DFT (r2SCAN) run on InCu2Ca2 (Cmmm, orthorhombic) finished: CIE L* = 82, CIELAB a* = 0.00, CIELAB b* = 15, C* = 15
DFT (r2SCAN) run on Al2Au4Sr3 (C2/m, monoclinic) finished: CIE L* = 80, CIELAB a* = 2, CIELAB b* = 3, C* = 4
DFT (r2SCAN) run on Ir2MoTi3 (P4/mmm, tetragonal) finished: CIE L* = 80, CIELAB a* = 2, CIELAB b* = 4, C* = 4
DFT (r2SCAN) run on MgZn2-type Ni3W2Si finished: CIE L* = 79, CIELAB a* = 0.00, CIELAB b* = 3, C* = 3
DFT (r2SCAN) run on Cu11NiY (C2/m, monoclinic) finished: CIE L* = 84, CIELAB a* = 0.00, CIELAB b* = 5, C* = 5
DFT (r2SCAN) run on IrTiGe (P-62c, hexagonal) finished: CIE L* = 78, CIELAB a* = 3, CIELAB b* = -1, C* = 3
DFT (r2SCAN) run on Fe2YbP2 (I4/mmm, tetragonal) finished: CIE L* = 73, CIELAB a* = 0.00, CIELAB b* = 3, C* = 3
DFT (r2SCAN) run on Al2Ni4HfLa (P-6m2, hexagonal) finished: CIE L* = 77, CIELAB a* = -1, CIELAB b* = 5, C* = 5
DFT (r2SCAN) run on CaPt2Zn (R-3m) finished: CIE L* = 77, CIELAB a* = 1, CIELAB b* = -4, C* = 4
DFT (r2SCAN) run on CaSn (Cmcm) finished: CIE L* = 74, CIELAB a* = 0.00, CIELAB b* = 0.00, C* = 1
r2SCAN+rVV10 run on AgBa4Te3 (Pmmm, orthorhombic) finished: CIE L* = 56, CIELAB a* = -6, CIELAB b* = -11, C* = 12
DFT (r2SCAN) run on YAu4Zn2 (I4/mmm) finished: CIE L* = 81, CIELAB a* = 0.00, CIELAB b* = 5, C* = 5
DFT (r2SCAN) run on beta-Sn4Ir finished: CIE L* = 81, CIELAB a* = 0.00, CIELAB b* = -1, C* = 1
DFT (r2SCAN) run on Sn4AgIr3Ba2 (P-4m2, tetragonal) finished: CIE L* = 77, CIELAB a* = 0.00, CIELAB b* = 9, C* = 9
DFT (r2SCAN) run on Ga2Pt4HfY (P-6m2, hexagonal) finished: CIE L* = 72, CIELAB a* = 5, CIELAB b* = 6, C* = 8
DFT (r2SCAN) run on Ag6BaSi2 (P4/mmm, tetragonal) finished: CIE L* = 80, CIELAB a* = 2, CIELAB b* = -1, C* = 2
DFT (r2SCAN) run on TaRu3Si2 (P4/mmm) finished: CIE L* = 74, CIELAB a* = -4, CIELAB b* = 1, C* = 4
DFT (r2SCAN) run on ZnCuNi2Sc4 (R-3m, rhombohedral) finished: CIE L* = 66, CIELAB a* = -3, CIELAB b* = -6, C* = 7
r2SCAN+U run on cubic VPbO3 (Pm-3m, cubic) finished: CIE L* = 57, CIELAB a* = -5, CIELAB b* = -3, C* = 6
DFT (r2SCAN) run on Ca5Si3 (I4/mcm, tetragonal) finished: CIE L* = 75, CIELAB a* = -6, CIELAB b* = -2, C* = 7
DFT (r2SCAN) run on RhNb2Ti3 (Cmmm, orthorhombic) finished: CIE L* = 82, CIELAB a* = -1, CIELAB b* = 4, C* = 4
DFT (r2SCAN) run on Mo5As4 (I4/m, tetragonal) finished: CIE L* = 75, CIELAB a* = 3, CIELAB b* = 0.00, C* = 3
DFT (r2SCAN) run on Ga8Pd2Rh (C2/m, monoclinic) finished: CIE L* = 82, CIELAB a* = 1, CIELAB b* = 4, C* = 4
DFT (r2SCAN) run on Nb4ScC4 (I4/m, tetragonal) finished: CIE L* = 78, CIELAB a* = -3, CIELAB b* = 5, C* = 5
DFT (r2SCAN) run on Ir9NiTi2 (P4/mmm, tetragonal) finished: CIE L* = 84, CIELAB a* = -2, CIELAB b* = -1, C* = 2
DFT (r2SCAN) run on CuLaSrSi3 (Fmmm, orthorhombic) finished: CIE L* = 72, CIELAB a* = -5, CIELAB b* = 1, C* = 5
DFT (r2SCAN) run on Sr2Pd5Si3 (Ibam) finished: CIE L* = 82, CIELAB a* = 1, CIELAB b* = 13, C* = 13
DFT (r2SCAN) run on Zn3Pt2Ba (P6/mmm, hexagonal) finished: CIE L* = 80, CIELAB a* = 3, CIELAB b* = 14, C* = 15
DFT (r2SCAN) run on Au5Ag2La5 (C2/m, monoclinic) finished: CIE L* = 81, CIELAB a* = 0.00, CIELAB b* = 12, C* = 12
DFT (r2SCAN) run on Mo2NbTa8 (C2/m, monoclinic) finished: CIE L* = 76, CIELAB a* = 1, CIELAB b* = 1, C* = 2
r2SCAN+rVV10 run on RbCH4 (Pnma, orthorhombic) finished: CIE L* = 84, CIELAB a* = 0.00, CIELAB b* = 57, C* = 57
DFT (r2SCAN) run on CuPt2Nb (P4/mmm, tetragonal) finished: CIE L* = 82, CIELAB a* = 2, CIELAB b* = 4, C* = 4